- Pd₃Tl₂S₂ (R-3m, No. 166), neutral antisite sulfur on the thallium sublattice (6-fold site), supercell size: 28 atoms: GGA-PBEsol DOS near E_F (about ±0.4 eV) 0.541 states/eV per atom
- ilmenite NiTiO₃ (R-3, No. 148), copper atom occupying a nickel lattice site, 25% Cu-doped: TM (remark: not the ground state) net magnetic moment of the simulation cell (spin only) 7 Bohr magnetons, maximum local spin moment 1.610 Bohr magnetons
- B₂PSb (R3m, No. 160), neutral fluorine in an interstitial position, pure-element reservoirs, 32-atom supercell: r²SCAN formation energy -0.12 eV
- RbUAuSe3 (Cmcm): GGA-PBEsol DOS near E_F (about ±0.4 eV) 1.017 states/eV per atom, spin polarization P close to the Fermi level 99.15 %, maximum local spin moment 1.918 Bohr magnetons
- (10-10)-oriented Nb₂Cu₃Al surface (P6₃/mmc, No. 194), t_film = 4.3 Å: r²SCAN net magnetic moment μ 0.00 Bohr magnetons per atom
- A15 Cr₃Si, iron atom occupying a silicon lattice site, 25% Fe-doped: PBEsol+DMFT highest long-lived on-site d-electron moment in the paramagnetic (PM) phase 1.054 Bohr magnetons, largest instantaneous d-electron local moment 2.061 Bohr magnetons
- (001)-oriented BaAg₄As₂ surface (P4₂/mnm, No. 136), t_film = 10.7 Å: r2SCAN+SOC workfunction 3.89 eV
- NaRuO₃ (C2/m, No. 12): N12 volume per atom 11.9 Å^3/atom
- W4AlSe8 (F-43m): r²SCAN a-axis lattice constant 10.22 angstrom, ρ 8.662 g cm⁻³, average nearest-neighbour interatomic distance 2.444 angstrom, closest atom–atom distance 2.403 angstrom
- Ga₂Se₂Te (I4₁md, No. 109): HSE computed largest E_g near the Fermi energy 2.603 eV, computed occupied-unoccupied gap 2.603 eV
- Ga2MnWO8 (Cmmm): r2SCAN+rVV10 maximum local spin moment 2.600 Bohr magnetons
- Nb₈ReN₉ (R3m, No. 160), far configuration: r²SCAN a-axis lattice constant 8.867 angstrom, c-axis lattice parameter 16.77 angstrom, shortest Re–Re distance 5.120 angstrom